DFT results

When a Zr atom (in C7H11NZr; bonded to N and 5 C, and to 3 O of the surface) of the adsorbed product of the step O-H* + O-Zr(C5H5)(NMe2)2* → (O)2Zr(C5H5)(NMe2)* + HNMe2 (earlier: ZrCp(NMe2)3 binds at O-H and loses NMe2 as HNMe2) on hydroxylated monoclinic ZrO2(-111), with 4.5 bridging OH per nm² (coverage 0.75 per nm²) is calculated with HSE06 ΔSCF on r2SCAN+rVV10 geometries (remark: not checked against measurements; the product may have lower forms; less sure for a transition metal in a compound), the core-level Zr 3d5/2 binding-energy shift (relative to Zr bonded to 3 N and 5 C in gaseous ZrCp(NMe2)3) is 0.12 eV.
We ran r2SCAN ΔSCF on r2SCAN+rVV10 geometries on a Zr atom (in C12H33N4Zr; bonded to 4 N, and to O of the surface) of reacted Zr(NEtMe)4 (turned into C12H33N4Zr (with H from the slab, on O)) on amorphous Al2O3 surface at a coverage of 7.2 OH per nm² (surface coverage 0.45 nm⁻²) (remark: not checked against measurements; one small patch, and a learned potential made the glass; the surface is metastable, as it has a lower form; other products may be lower; less sure for a transition metal in a compound) and found that its core-level Zr 3d5/2 binding-energy shift (relative to Zr bonded to 4 N in gaseous Zr(NEtMe)4) is 0.61 eV, its initial-state part of the Zr 3d5/2 shift (relative to Zr bonded to 4 N in gaseous Zr(NEtMe)4) is 1.15 eV and its final-state (screening) part of the Zr 3d5/2 shift (relative to Zr bonded to 4 N in gaseous Zr(NEtMe)4) is -0.54 eV.
We ran HSE06 ΔSCF on r2SCAN+rVV10 geometries on a Zr atom (bonded to 4 N, and to 2 Si of the surface) of intact adsorbed Zr(NEtMe)4 on clean Si(100)-p(2×2) with buckled dimers (surface coverage 0.42 nm⁻²) (remark: not checked against measurements; partly dissociated, with a bond stretched by over 18%; less sure, as electrons probably drifted into a level that the hole pulls down; less sure for a transition metal in a compound) and found that its core-level Zr 3d5/2 binding-energy shift (relative to Zr bonded to 4 N in gaseous Zr(NEtMe)4) is 0.74 eV.